## HfZrO4 (space group Pc), Sc on Hf's site next to W on Hf's site, polar orthorhombic phase, Hf and Zr in alternate (001) planes, charge 0, spin 1/2, about C1 symmetry, nucleus: O with 1 W at 1.96 Å, 2 Zr at 2.13 to 2.23 Å and 1 Sc at 2.49 Å, 1.96 Å from the atom with the most spin
r²SCAN on HSE06 geometries results
¹⁷O quadrupole coupling constant: -2.46 MHz
spin density integrated over the atom's Voronoi cell: 0.023 electrons

## rutile titanium(IV) oxide (space group No. 136), Y-on-Ti substitution (Y(Ti)), charge 0, spin 1/2, about C1 symmetry, nucleus: O with 3 Ti at 1.95 to 1.99 Å, 2.73 Å from the atom with the most spin
r²SCAN on HSE06 geometries results
remark: the sign means little, as η is near 1
¹⁷O quadrupole coupling constant: 1.41 MHz

## alpha-aluminum(III) oxide, Hf–vacancy complex (Hf(Al)–V(Al)), charge -1, spin 1/2, about C1 symmetry, nucleus: O with 4 Al at 1.86 to 2.02 Å, 2.5 Å from the atom with the most spin
PBEsol on HSE06 geometries results
remark: the sign means little, as η is near 1
¹⁷O quadrupole coupling constant: 0.88 MHz

## A-lanthanum sesquioxide, Cr-on-La substitution (Cr(La)), charge 0, spin 3/2, about Cs symmetry, nucleus: O with 1 Cr at 1.94 Å and 3 La at 2.47 to 2.54 Å, 1.94 Å from the atom with the most spin
r²SCAN on HSE06 geometries results
¹⁷O quadrupole coupling constant: 1.04 MHz
spin density integrated over the atom's Voronoi cell: 0.045 electrons